At the PBE level, SnSi5C4Ge2 in P3m1 (+1.5% biaxial strain in the (10-10) plane) (remark: doubtful) shows a strain energy of 5.633 meV atom⁻¹.

At the TPSS level, PbGe$_2$WO$_8$ in Cmm2 shows a DOS within ~0.4 eV of E$_F$ of 0.219 states/eV per atom.

According to PBE, Ba$_2$NbRuO$_6$ in Fm$\bar{3}$m has a theoretical band gap of 0.00 eV.

According to PBEsol, LiAlH4 in P-43m (+0.75% biaxial strain in the (110) plane) has a static relative permittivity of 12.3.